First-principles data

A surface O atom (bonded to 3 Hf, and to Hf of the adsorbate; 1.3 Å below the adsorbate-free surface's top heavy atom) beside the adsorbed product of the step O-Hf(NEt2)3* + H2O → O-Hf(NEt2)2(OH)* + HNEt2 (earlier: Hf(NEt2)4 binds at O-H and loses NEt2 as HNEt2) on (-111)-oriented monoclinic HfO2 after surface hydroxylation (2.3 × 10¹⁴ terminal and 2.3 × 10¹⁴ bridging OH groups/cm²) (adsorbed at a surface density of 0.76 × 10¹⁴ per cm²) was studied in r²SCAN+rVV10 (remark: the product may have lower forms), where its O-Hf bond length (min) equals 2.20 angstrom, its maximum bond distance r_max(O–Hf) equals 2.23 angstrom and its d(O–Hf_ads) equals 2.20 angstrom.